{"formula": "Sc2OSeTe", "sg": "Cm", "xc": "MACE-MPA-0 (machine-learned potential)", "remark": "doubtful: the cells may differ in a second way, such as a distortion that only some of them made, so their differences needn't come from the stated change", "incompressibility [GPa]": 68}